formula  space group  theory  remark  Curie Weiss temperature [K]
CrVSe4  P-6m2, hexagonal  DFT (r2SCAN)  -  -417
ZnFeSnF6  C2, monoclinic  r²SCAN+U  -  -1.0
K3NiO2  P41212  DFT (r2SCAN)  -  2.8
ScHfCu4  P4/mmm, tetragonal  DFT (r2SCAN)  -  84
Ba3ZnW2O9  C2, monoclinic  r²SCAN+U  -  13
Cs2SrCo3F12  C2/m  r²SCAN+U  -  -176
Co3NiGa4  P4/mmm  DFT (r2SCAN)  -  25
NiCo8S8 pentlandite  -  DFT (r2SCAN)  With all its spins parallel, the crystal lies 1.8 meV per spin above this order in r2SCAN, which is far less than in the model. So its spins don't follow the model, and none of these values can be relied on  -286